Simulation summary

r2SCAN+rVV10 predicts that BaRuCl₆ in C2/c has a distance to the next valence band of its spin of 0.03 eV.